TiPt2Zn2 in C2/m was studied in DFT-r2SCAN, where its interband ε2 (3 eV) equals 18 and its interband ε2 (5 eV) equals 9.4. Within DFT-r2SCAN, Zn3Ga3Al2 in P-1, no. 2 is found to have an interband ε2 (3 eV) of 9.3 and an interband ε2 (5 eV) of 1.6. NiCu5Zn6 in Immm, no. 71 was studied in DFT-r2SCAN, where its interband ε2 (3 eV) equals 9.6 and its interband ε2 (5 eV) equals 6.8. Ca3In12Ga in P4/mmm, no. 123 was studied in DFT-r2SCAN, where its interband ε2 (0.5 eV) equals 157, its interband ε2 (0.75 eV) equals 128, its interband ε2 (1 eV) equals 81, its interband ε2 (1.25 eV) equals 53, its interband ε2 (1.5 eV) equals 34 and its interband ε2 (2 eV) equals 14. W2MoB in Cmcm, no. 63 was studied in DFT-r2SCAN, where its interband ε2 (3 eV) equals 21 and its interband ε2 (5 eV) equals 15. ordered AgIn0.5Al0.5 in Pmm2, no. 25 was studied in DFT-r2SCAN, where its interband ε2 (3 eV) equals 12 and its interband ε2 (5 eV) equals 2.6. Within DFT-r2SCAN, TiTaCrMn in F-43m, no. 216 is found to have an interband ε2 (3 eV) of 25 and an interband ε2 (5 eV) of 19. Within DFT-r2SCAN, Zr10Si3Sb3 in P-62m, no. 189 is found to have an interband ε2 (0.5 eV) of 57, an interband ε2 (0.75 eV) of 41, an interband ε2 (1 eV) of 28, an interband ε2 (1.25 eV) of 25, an interband ε2 (1.5 eV) of 26 and an interband ε2 (2 eV) of 18.